Computed values

Ga vacancy near the SiO₂/GaN(1-100) interface, 6.2 Å deep in GaN, measured from interface 2, 4-fold coordinated by N
functional: HSE06
remark: one site in one model; this method missed its lab check
14N isotropic hyperfine interaction at the main spin-bearing atom, charge state 0: 13.2 MHz